First-principles data

Compound, Case, Theory, Remark, Dissociation energy (T = 0 K) [eV]
gas-phase reaction GaHI2⁻ → GaI2 + H⁻, -, ωB97M-V//ωB97X-D3(BJ), not checked against measurements, 3.87
gas-phase unimolecular decomposition of the PtCl(CO) cation to the PtCl cation and neutral CO, -, ωB97M-V//ωB97X-D3(BJ), not checked against measurements, 2.11
the gas-phase dissociation SnMe3(NC4H8)⁺ → SnMe3⁺ + NC4H8, ligand: pyrrolidino, ωB97M-V//ωB97X-D3(BJ), not checked against measurements, 2.23
gas-phase dissociation SiMe2(OiPr)⁺ → SiMe2⁺ + OiPr, -, ωB97M-V//ωB97X-D3(BJ), not checked against measurements, 5.74
gas-phase dissociation SiH3(nPr)⁺ → SiH3⁺ + nPr, -, ωB97M-V//ωB97X-D3(BJ), not checked against measurements, 1.99
gas-phase dissociation Ni(acac)⁺ → Ni⁺ + acac, acac: acetylacetonato, ωB97M-V//ωB97X-D3(BJ), not checked against measurements, 4.30
the gas-phase dissociation InCp⁻ (rearranged) → In + Cp⁻, -, ωB97M-V//ωB97X-D3(BJ), not checked against measurements; more diffuse functions might bind the anion more; the ion is at best metastable, 1.13
gas-phase release of a singly charged fluorine cation from SbF2Br⁺ to form SbFBr, -, ωB97M-V//ωB97X-D3(BJ), not checked against measurements, 11.57
gas-phase dissociation InMe2(OAc)⁻ (rearranged) → InMe(OAc)⁻ + CH3, -, ωB97M-V//ωB97X-D3(BJ), not checked against measurements, 1.24
gas-phase dissociation HfPhCl3⁻ → HfPhCl2 + Cl⁻, -, ωB97M-V//ωB97X-D3(BJ), not checked against measurements, 2.79
gas-phase dissociation HNEtMe⁺ → CH3NHCHCH3 + H⁺, parent molecule: ethylmethylamine, ωB97M-V//ωB97X-D3(BJ), not checked against measurements, 9.21
gas-phase dissociation GaMe2Et⁺ → GaMe2⁺ + C2H5, -, ωB97M-V//ωB97X-D3(BJ), not checked against measurements, 0.80